When MgIn2Ga [F222] is calculated with MACE-MPA-0 (machine-learned potential) (remark: doubtful: the cell and its end members may not have kept one structure), the energy of mixing from In3Ga and Mg3Ga in the I4/mmm structure is -27.95 meV/atom.